compound  symmetry  system  theory  remark  c-axis lattice thermal conductivity at 300 K [W m⁻¹ K⁻¹]
Ti2Si3C5  R3m  -  r2SCAN  doubtful  31.57
1T-hafnium disulfide  -  -  rVV10  doubtful  3.060
MgAl2S4 (magnesium thioaluminate)  R-3m  -  r²SCAN+D3(BJ)  doubtful: two programs disagree under rev-vdW-DF2  2.005
hexagonal lithium peroxide  -  -0.5% uniaxial strain along [11-20]  r2SCAN  doubtful  6.004
Ge2Si3  R-3m  -  PBEsol  doubtful  44.84
SnGe5N8  F-43m  +0.8% biaxial strain in the (001) plane  r2SCAN  doubtful  31.70
PbGe (lead germanide)  P63mc  -  PBEsol  doubtful; metallic, and in good metals electrons carry most of the heat; the lattice part leaves out scattering by electrons, so may be too high  9.301
InAlAsBi  P-4m2  -  r2SCAN  doubtful: two programs disagree under PBEsol  3.497
Pb2Si3Ge5  R3m  -  r2SCAN  doubtful; metallic, and in good metals electrons carry most of the heat; the lattice part leaves out scattering by electrons, so may be too high  5.285
GaAl2BN4  I-42m  at 9 GPa  PBEsol  doubtful: two programs disagree under PBEsol  81.86
MgZnS2 (magnesium zinc sulfide)  R3m  -  PBEsol  doubtful  12.83
LiBaBi intermetallic  P-6m2  -  PBEsol  doubtful  2.336